Ru(cymene)(chd) adsorbed on Ru(10-15) precovered with 11.8 H per nm², 1.69 nm² cell, chd: 1,3-cyclohexadiene, cymene: p-cymene by rev-vdW-DF2 (remark: this method missed its lab check on clean surfaces; an adsorbate's ring lies on the surface, and has nearly left its metal; an adsorbed state may be short-lived; it may split as it lands) => Ead (negative = bound) -3.52 eV, weakening of adsorption relative to the clean surface (positive if weaker) 2.15 eV
β-Si₃N₄(0001) (NH₂: 6.0/nm², NH: 6.0/nm²), reaction Ga-N-H* + AlCl3 → Ga-N-AlCl2* + HCl (next cycle's ligand exchange; following N-H* + GaMe3 → N-GaMe2* + CH4 and then N-GaMe2* + NH3 → N-GaMe(NH2)* + CH4 and then N-GaMe(NH2)* + NH3 → N-Ga(NH2)2* + CH4; the grafted Ga is bonded to one N and one NH2 of the surface), computational cell spanning 1.50 nm^2 by RPBE//r²SCAN+rVV10 (remark: r2SCAN+rVV10 missed its lab check on barriers; a higher saddle may lie on the way; other bonds change too) => forward barrier, largest rise from a minimum to a saddle point 0.07 eV, ΔETS (vs. separated reactants) -1.36 eV, reverse activation energy (largest rise from a minimum to a saddle point) 0.32 eV, overall Ea (max. rise from any state to a later state, incl. desorption) 1.45 eV
Si(110) with a single hydrogen atom chemisorbed on each first-layer silicon atom, etch step (*Si)(*SiH)2Si• + IF5(g) → (*Si)(*SiH)2SiF + IF4(g) (the dangling bond taking F from IF5), lateral cell size: 1.25 nm² by RPBE//r²SCAN+rVV10 (remark: r2SCAN+rVV10 missed its lab check on barriers; semilocal DFT tends to lower or remove radicals' barriers) => reaction barrier measured from the adsorbed initial state -0.02 eV, ΔETS vs. isolated reactants 0.03 eV
wet-chemical oxidation of the silicon–tin bond in SiH₃–SnH₃ (SiGeSn cluster model) by aqueous peracetic acid, explicit solvation by 3 further H2O, 1 mol/L etchant, a pathway other than the lowest identified, oxidation proceeding in one step by PBE0-D3(BJ)/SMD//B3LYP-D4 (remark: this method missed its lab check) => free energy of activation ΔG_act (25 °C, max. rise from reactants or any prior minimum) 93.7 kJ/mol
hydroxylated α-Al₂O₃(0001) slab carrying 15.3 bridging OH groups per square nanometer of surface, Zr atom (in a molecule with no bond to the surface; bonded to 3 N and 5 C) of intact adsorbed ZrCp(NMe2)3, coverage = 0.73/nm2 by PBEsol ΔSCF on r²SCAN+rVV10 geometries (remark: not checked against measurements; less sure for a transition metal in a compound) => ΔEB(Zr 3d5/2) referenced to Zr bonded to 3 N and 5 C in gas-phase CpZr(NMe2)3 -0.87 eV
amorphous In-Ga-O with In:Ga = 1:5, O atom (bonded to 2 In and 2 Ga at 1.96 to 2.31 Å), sample 7, generated by quenching, no defect introduced by HSE06 on r²SCAN geometries (remark: such values missed their lab check; a learned potential made the glass) => NQCC C_Q for ¹⁷O 3.45 MHz
reaction chd* → cyclo[CH2CHCHCHCHCH]* + H* on Rh(111) precovered with 1.3 hfac per nm², 1.57 nm² cell, chd: 1,3-cyclohexadiene, hfac: hexafluoroacetylacetonate by optB88-vdW//rev-vdW-DF2 (remark: the same calculation in rev-vdW-DF2 missed its lab check on clean surfaces' barriers) => activation energy (Ea) relative to the adsorbed reactant state 0.34 eV
α-quartz SiO2(10-10) with 7.6 vicinal silanols per nm², ordered monolayer of the silanetriol C8H20O3Si (O-H* + R-Si(OH)3 → O-Si(OH)2R* + H2O, R = octyl), 3.82 molecules per nm², 1 per cell by BEEF-vdW on rev-vdW-DF2 geometries (remark: this kind of calculation missed its lab check; such changes were mostly too negative; the silanes aren't cross-linked) => coating-induced vacuum level shift without band bending -0.35 eV